First-principles data

r²SCAN on r²SCAN+rVV10 geometries predicts that an F atom (bonded to H, and to Ru of the surface; donating an H bond to O) of intact adsorbed HF on Ru(0001), with a quarter layer of O in hcp hollows (2×2) (coverage 0.99 per nm²) has a Bader charge of F (ground state) of -0.78 e, a Bader charge of F (with the core hole, counting its charge) of -0.28 e and an adsorbate's gain of Bader electrons with the core hole (which overstates the charge transfer) of 0.27.
r²SCAN on r²SCAN+rVV10 geometries predicts that an F atom (in C2F3O2; bonded to C; one of 3 alike) of the adsorbed product of the step OH* + CF3COOH → O2CCF3* + H2O on amorphous SiO2 surface at a coverage of 4.1 OH per nm² (surface coverage 0.69 nm⁻²) (remark: one small patch, and a learned potential made the glass; the surface is metastable, as it has a lower form; the product may have lower forms) has a Bader charge of F (ground state) of -0.65 e, a Bader charge of F (with the core hole, counting its charge) of 0.08 e and an adsorbate's gain of Bader electrons with the core hole (which overstates the charge transfer) of 0.06.
DFT-r2SCAN predicts that F on O's site next to interstitial H in α-Al2O3 [R-3c] (charge -2, atom: F with 2 Al at 1.71 to 1.83 Å and 1 O at 2.22 Å, part of the defect) (remark: leaves out electrons in basins with no nucleus) has a Bader charge of F (ground state) of -0.94 e.
r²SCAN on r²SCAN+rVV10 geometries gives an F atom (bonded to 2 W of the surface) of reacted ClF3 (split into Cl (on W) and 3 × F (on W)) on pristine W(110) (surface coverage 0.88 nm⁻²) (remark: other products may be lower) a Bader charge of F (ground state) of -0.73 e, a Bader charge of F (with the core hole, counting its charge) of -0.06 e and an adsorbate's gain of Bader electrons with the core hole (which overstates the charge transfer) of 0.36.
r²SCAN on r²SCAN+rVV10 geometries gives an F atom (in F4S, which has no bond to the surface; bonded to S; accepting an H bond from O; one of 2 alike) of reacted SF6 (split into F4S (with no bond to the surface) and 2 × F (on Ti)) on (111) surface of TiN with a full oxygen overlayer where the next nitrogen layer would lie and hydrogen on every third oxygen atom (surface coverage 1.08 nm⁻²) (remark: an idealized termination; other products may be lower) a Bader charge of F (ground state) of -0.65 e and a range of the initial-state F 1s shifts over the like atoms (highest less lowest) of 0.66 eV.
DFT-r2SCAN gives the F_O–F_O complex in monoclinic hafnium(IV) oxide [No. 14] (charge 0, on the O site with 3 Hf at 2.04 to 2.14 Å, atom: F with 3 Hf at 2.15 to 2.58 Å, 1 F at 2.27 Å and 5 O at 2.50 to 2.72 Å, part of the defect) a Bader charge of F (ground state) of -0.79 e.
DFT-r2SCAN gives the V_Si–F_C complex in 4H-carborundum (4H polytype, charge -1, on the Si site with 4 C at 1.88 to 1.89 Å and the C site with 4 Si at 1.88 to 1.90 Å, atom: F with 3 Si at 1.91 to 2.36 Å, part of the defect) a Bader charge of F (ground state) of -0.93 e.
r²SCAN on r²SCAN+rVV10 geometries gives a surface F atom (bonded to Zr of the adsorbate; 0.3 Å below the adsorbate-free surface's top heavy atom) beside reacted ZrCl4 (split into Cl3FZr (with F from the slab, on F) and Cl (on Si)) on Si(100)-(2×1), with one F on each dimer atom (coverage 0.85 per nm²) (remark: other products may be lower) a Bader charge of F (ground state) of -0.72 e and a Bader charge of F (with the core hole, counting its charge) of 0.00 e.
r²SCAN on r²SCAN+rVV10 geometries gives an F atom (bonded to C; F-C 1.31 Å; one of 4 alike) of gaseous hexafluorobutadiene (C4F6) (free gas-phase molecule) a Bader charge of F (ground state) of -0.64 e and a Bader charge of F (with the core hole, counting its charge) of 0.08 e.
r²SCAN on r²SCAN+rVV10 geometries gives an F atom (in FN; bonded to N) of reacted NF3 (split into FN (on Cu) and 2 × F (on Cu)) on pristine Cu(111) (surface coverage 1.14 nm⁻²) (remark: other products may be lower) a Bader charge of F (ground state) of -0.33 e, a Bader charge of F (with the core hole, counting its charge) of 0.12 e and an adsorbate's gain of Bader electrons with the core hole (which overstates the charge transfer) of 0.76.
r²SCAN on r²SCAN+rVV10 geometries gives an F atom (bonded to C; one of 3 alike) of intact adsorbed CF3COOH on adsorbate-free (111) surface of CoSi2 with Si/Co/Si as its top three atomic layers (surface coverage 0.91 nm⁻²) (remark: at best metastable, as a reacted form is lower) a Bader charge of F (ground state) of -0.66 e, a Bader charge of F (with the core hole, counting its charge) of 0.05 e and an adsorbate's gain of Bader electrons with the core hole (which overstates the charge transfer) of 0.35.
r²SCAN on r²SCAN+rVV10 geometries gives an F atom (bonded to Ti) of intact adsorbed TiF4 on bare RuAl(110) (coverage 1.00 per nm²) a Bader charge of F (ground state) of -0.64 e, a Bader charge of F (with the core hole, counting its charge) of 0.02 e and an adsorbate's gain of Bader electrons with the core hole (which overstates the charge transfer) of 0.62.